Simulation summary

According to HSE06 hybrid DFT, tetragonal Al2NP (space group P-4m2) has a bulk modulus of 134 GPa. According to PET-MAD-S 1.6 (machine-learned potential), Cu4InSn (space group F-43m) has a bulk modulus of 96 GPa.